Calculated properties

Calculations on the gas-phase ion-pair formation e⁻ + Ti(NHtBu)(OMe)3 → Ti(NHtBu)(OMe)2⁺ + OCH3⁻ + e⁻ with ωB97M-V//ωB97X-D3(BJ) (remark: not checked against measurements) yield a thermochemical threshold energy at 0 K of 8.80 eV.
With r2SCAN-D4//ωB97X-D3(BJ), we obtain for the gas-phase ion-pair formation e⁻ + Y(OH)(OEt)2 → Y(OEt)2⁺ + OH⁻ + e⁻ (remark: not checked against measurements) a thermochemical threshold energy at 0 K of 8.82 eV.